Computed values

Pb4SnSe3Te2 (R3m), +1.5% biaxial strain in the (11-20) plane, other dimensions held / r2SCAN meta-GGA (remark: doubtful: the cells may differ in a second way, such as a distortion that only some of them made, so their differences needn't come from the stated change) / E_strained − E_unstrained: 0.794 meV atom⁻¹ / average in-plane normal stress (+ tensile, − compressive): 0.842 GPa
ZnInPSe (R3m) / r2SCAN meta-GGA (remark: without LO-TO splitting) / maximum zone-center phonon frequency (no LO-TO splitting): 332 cm-1
V6Al2C (Immm) / SevenNet-0 (machine-learned potential) (remark: doubtful) / atomic volume: 13.1 Å^3/atom
Ga2Al4Sb3As3 (Cm) / r2SCAN meta-GGA / average of the 4 shortest interatomic distances from the Sb site: 2.629 angstrom
Ni2Co7 (Immm) / GGA-PBEsol / atomic volume: 10.4 Å^3/atom
Bi5SbS4Te5 (P3m1) / HSE06+D3(BJ) / calculated minimum direct band gap: 0.601 eV
ZrNb3CrN5 (R3m) / GGA-PBEsol / calculated E_gap: 0.00 eV
Pd6HfGe4 (P-6m2) / GGA-PBEsol / formation energy: -0.58 eV atom⁻¹
Co5Cu (P-6m2) / r2SCAN meta-GGA / calculated E_gap: 0.00 eV
2H-MoTe2 (P63/mmc) / DFT-LDA / calculated E_gap: 0.74 eV; vs measured: band gap = 1.0 eV (single crystal, resistivity versus temperature)
NiCo6Ge (P-6m2), +0.75% biaxial strain in the (0001) plane / r2SCAN meta-GGA / net spin moment: 1.37 μB/atom
K3BBi2 (C2/c) / PET-MAD-S 1.6 (machine-learned potential) / lowest q = 0 optical phonon frequency ν_opt (minus sign if imaginary): 33.18 cm-1